DFT results

At the LDA level, trigonal elemental selenium (ε_biax = +1.6% in the (0001) plane) shows a hole effective mass mh* harmonically averaged over directions of 0.194 mₑ, a strain energy of 1.662 meV/atom and an average in-plane stress (tensile positive) of 0.692 GPa. When unstrained Se (trigonal, P3121) is measured, the hole mass is 1.4 m_e (density-of-states). At the PBEsol level, MgO (space group R-3m) shows a hole effective mass mh* harmonically averaged over directions of 1.488 mₑ. According to PBEsol, rhombohedral Fe1 Ir1 O6 Sr3 (space group R-3c) (remark: doubtful: the gap is so narrow that the bands may be inverted) has a hole effective mass mh* harmonically averaged over directions of 1.825 mₑ. According to LDA, tetragonal HfTiO₄ (hafnium titanate) (space group P-4m2) (remark: doubtful) has a hole effective mass mh* harmonically averaged over directions of 1.089 mₑ. At the PBE+D4+U level, orthorhombic CuAlBr₄ (cuprous aluminum tetrabromide) (space group Cmmm) (remark: doubtful) shows a hole effective mass mh* harmonically averaged over directions of 1.048 mₑ. According to revTPSS, trigonal Al2 B1 In1 N4 (space group P3m1) has a hole effective mass mh* harmonically averaged over directions of 0.632 mₑ. According to r²SCAN, trigonal Ge2 In2 O5 (space group P-3m1) has a hole effective mass mh* harmonically averaged over directions of 1.209 mₑ. At the AM05 level, Sc2S2Se (space group P-3m1) (remark: doubtful) shows a hole effective mass mh* harmonically averaged over directions of 1.184 mₑ. According to optB86b-vdW, monoclinic C2 Si1 Zr1 (space group Cm) (under 3 GPa pressure) (remark: doubtful: the gap is so narrow that the bands may be inverted) has a hole effective mass mh* harmonically averaged over directions of 1.674 mₑ. According to WC, rhombohedral H1 Li1 Nb2 O6 (space group R3) has a hole effective mass mh* harmonically averaged over directions of 1.671 mₑ. At the PBEsol level, tetragonal BaSrTi₂O₆ (BST 50/50) (space group I4mm) (uniaxially strained by -1% along [100]) (remark: doubtful) shows a hole effective mass mh* harmonically averaged over directions of 1.120 mₑ. According to r²SCAN, Sn4SSeTe2 (space group Pm) has a hole effective mass mh* harmonically averaged over directions of 0.298 mₑ. At the PBEsol level, Zn2Sn3O8 (space group P63mc) (-1% biaxial strain in the (0001) plane) (remark: doubtful) shows a hole effective mass mh* harmonically averaged over directions of 2.857 mₑ. At the PBEsol level, trigonal Cd2 Mg1 Se3 (space group P3m1) (uniaxially strained by +3% along [1-100]) shows a hole effective mass mh* harmonically averaged over directions of 0.229 mₑ, a strain energy of 3.313 meV/atom and a uniaxial stress (tension positive) of 1.383 GPa. At the LDA level, monoclinic Ge5 Si4 Sn1 (space group Cm) shows a hole effective mass mh* harmonically averaged over directions of 0.120 mₑ. At the PBEsol level, cubic La₂Sn₂O₇ (lanthanum stannate) (space group Fd-3m) ((001) biaxial strain, ε∥ = -4.5%, ε⊥ = 0) shows a hole effective mass mh* harmonically averaged over directions of 0.965 mₑ, a strain energy of 76.97 meV/atom and an average in-plane stress (tensile positive) of -21.26 GPa. At the PBE level, tetragonal Ca1 Hf2 O6 Sr1 (space group I-42m) (remark: doubtful) shows a hole effective mass mh* harmonically averaged over directions of 0.918 mₑ. At the PBEsol level, beta-trisilicon tetranitride (uniaxially strained by -1.5% along [0001]) shows a hole effective mass mh* harmonically averaged over directions of 1.051 mₑ, a strain energy of 3.786 meV/atom and a uniaxial stress (tension positive) of -7.649 GPa. At the GLLB-SC level, rhombohedral SrGeO₃ (strontium metagermanate) (space group R32) (remark: doubtful) shows a hole effective mass mh* harmonically averaged over directions of 2.754 mₑ. At the SCAN level, Sc3Ga2Al3N8 (space group Pm) (remark: doubtful) shows a hole effective mass mh* harmonically averaged over directions of 4.351 mₑ. According to r²SCAN, GaAl2B3N6 (space group P3m1) (+3% shear strain between [11-20] and [1-100]) has a hole effective mass mh* harmonically averaged over directions of 0.718 mₑ, a strain energy of 2.744 meV/atom and a τ_shear of 3.424 GPa. At the PBEsol level, GeSi7 (space group R3m) (+3% uniaxial strain along [0001], other dimensions held) shows a hole effective mass mh* harmonically averaged over directions of 0.196 mₑ, a strain energy of 10.28 meV/atom and a uniaxial stress (tension positive) of 5.322 GPa. According to LDA, rhombohedral In1 N2 Sc1 (space group R-3m) has a hole effective mass mh* harmonically averaged over directions of 0.411 mₑ. According to LDA, monoclinic Al1 Ga1 In2 O6 (space group Cm) (remark: doubtful) has a hole effective mass mh* harmonically averaged over directions of 2.041 mₑ. According to PBEsol, monoclinic Ga1 In1 S6 Sc2 (space group Cm) (ε_biax = +1% in the (001) plane) has a hole effective mass mh* harmonically averaged over directions of 0.697 mₑ, a strain energy of 1.005 meV/atom and an average in-plane stress (tensile positive) of 0.844 GPa. At the r2SCAN+rVV10 level, monoclinic Br1 Cl1 N2 Th2 (space group P2₁/m) (ε_biax = +3% in the (001) plane) (remark: doubtful) shows a hole effective mass mh* harmonically averaged over directions of 1.133 mₑ. At the r²SCAN level, ZrGeO4 (space group P21/c) shows a hole effective mass mh* harmonically averaged over directions of 1.941 mₑ. At the PBEsol level, orthorhombic dibarium silicate (space group Pnma) ((010) biaxial strain, ε∥ = +1.5%, ε⊥ = 0) (remark: doubtful) shows a hole effective mass mh* harmonically averaged over directions of 2.862 mₑ. According to PBE, α-potassium tetrahydridoborate (space group F-43m) (uniaxially strained by +2% along [110]) has a hole effective mass mh* harmonically averaged over directions of 1.661 mₑ, a strain energy of 0.196 meV/atom and a uniaxial stress (tension positive) of 0.390 GPa. According to BLYP, rhombohedral Bi1 K1 O2 (space group R-3m) (under 5 GPa pressure) (remark: doubtful) has a hole effective mass mh* harmonically averaged over directions of 2.226 mₑ. At the LDA level, cubic K3 Na1 S2 (space group Fd-3m) shows a hole effective mass mh* harmonically averaged over directions of 2.539 mₑ, an elastic stiffness coefficient c11 of 19.94 GPa, an elastic stiffness coefficient c12 of 24.04 GPa and an elastic stiffness coefficient c44 of 16.15 GPa. At the PBEsol level, quartz-type germanium(IV) oxide (remark: doubtful) shows a hole effective mass mh* harmonically averaged over directions of 5.217 mₑ.